Simulation summary

Within GFN1-xTB (tight binding), Al4GaAs5 [I-4] is found to have a lowest Γ-point phonon frequency excluding acoustic modes (imaginary reported as negative) of 79.92 1/cm.
Within MACE-MPA-0 (machine-learned potential), Ti₂PtCuCo₂Si₆ [Pm] is found to have a lowest Γ-point phonon frequency excluding acoustic modes (imaginary reported as negative) of 56.21 1/cm.
C7H4BrNS [P21] was studied in r²SCAN+D3(BJ)-ATM, where its lowest Γ-point phonon frequency excluding acoustic modes (imaginary reported as negative) equals 28.16 1/cm, its direction-averaged optical dielectric constant equals 3.236 and its direction-averaged n(0) equals 1.799.
Within HSE06, RhHf₃ [Cmcm] is found to have a lowest Γ-point phonon frequency excluding acoustic modes (imaginary reported as negative) of 32.06 1/cm.
β-AlCuO₂ was studied in MACE-MPA-0 (machine-learned potential), where its lowest Γ-point phonon frequency excluding acoustic modes (imaginary reported as negative) equals 36.15 1/cm.
Within PET-OMAD-S (machine-learned potential), In₃Pd₂Y [P6/mmm] is found to have a lowest Γ-point phonon frequency excluding acoustic modes (imaginary reported as negative) of -48.20 1/cm.
Within rVV10, C12H8AgN5O3 [C2] (at 1 GPa) is found to have a lowest Γ-point phonon frequency excluding acoustic modes (imaginary reported as negative) of 21.17 1/cm.
Within MACE-MPA-0 (machine-learned potential), Hg₃CdMg₂O₆ [C2/m] is found to have a lowest Γ-point phonon frequency excluding acoustic modes (imaginary reported as negative) of 64.40 1/cm.
PtHf₂Ge [P2₁/m] was studied in SevenNet-0 (machine-learned potential), where its lowest Γ-point phonon frequency excluding acoustic modes (imaginary reported as negative) equals 46.95 1/cm.
SnCuPd₂ [P4/mmm] was studied in vdW-DF3-opt1, where its lowest Γ-point phonon frequency excluding acoustic modes (imaginary reported as negative) equals 94.38 1/cm.
Within PET-OMat-S (machine-learned potential), AlIn₃As₂Sb₂ [Amm2] is found to have a lowest Γ-point phonon frequency excluding acoustic modes (imaginary reported as negative) of 35.23 1/cm.
Within rVV10, C₁₂H₆Se₆ [C2/c] (under 6 GPa) is found to have a lowest Γ-point phonon frequency excluding acoustic modes (imaginary reported as negative) of 50.77 1/cm.